Calculated properties

trigonal LaScCN2O2 (space group No. 156); HSE06+BSE (remark: doubtful); ground-state direct-exciton binding energy: 0.490 eV; 589 nm refractive index with excitonic contributions included: 2.188